crystal; symmetry; theory; volume [Å³ per atom]
Co3IrAl4; Pmmm; GGA-PBEsol; 11.9
Ag4Al5 intermetallic; P-1, No. 2; r²SCAN; 16.4
Sr4Mn3ReSi4; I-42m; PET-OMat-S (machine-learned potential); 23.8
ordered CdSnS1.5Te0.5; P4mm, No. 99; SevenNet-l3i5 (machine-learned potential); 25.5
ordered ZrRh6Al0.5Ga0.5; I4/mmm, No. 139; PET-OMAD-S (machine-learned potential); 14.2
CoPt3Cu3 intermetallic; R3m, No. 160; EAM (force field); 13.2
SrReO3 (strontium rhenium oxide); C2/m, No. 12; MACE-MPA-0 (machine-learned potential); 16.0
Fe3CoN4; P-43m; TM; 9.3